Calculated properties

When substitutional Zn on the In site adjacent to substitutional Zn on the In site in cubic In2O3 (charge -1, spin 1/2, on the In site with 6 O at a mean 2.18 Å and the In site with 6 O at a mean 2.19 Å, about C1 symmetry, nucleus: In with 6 O at 2.15 to 2.26 Å, 4.06 Å from the atom with the most spin) is calculated with HSE06 (remark: this charge is never the stable one), the e²Qq/h of ¹¹⁵In is -121 MHz, the ηQ is 0.83, the spin density integrated over the atom's Voronoi cell is -0.001 electrons, the atomic s spin population ρs (PAW sphere) is -0.002 electrons, the integrated p spin density inside the atomic PAW sphere is -0.001 electrons and the d contribution to the site's PAW-sphere spin magnetisation is 0.001 electrons.